{"compound": "tetragonal Al2CuLiTe4", "space_group": "I-4", "method": "the study of doping limits (r2SCAN, against HSE06's band edges)", "n-type Fermi-level limit below E_C [eV]": 1.32, "p-type doping limit relative to the valence band maximum [eV]": 0.09}
{"compound": "3R-CuLaO2", "method": "the study of doping limits (r2SCAN, against HSE06's band edges)", "n-type Fermi-level limit below E_C [eV]": 1.25, "p-type doping limit relative to the valence band maximum [eV]": 0.48}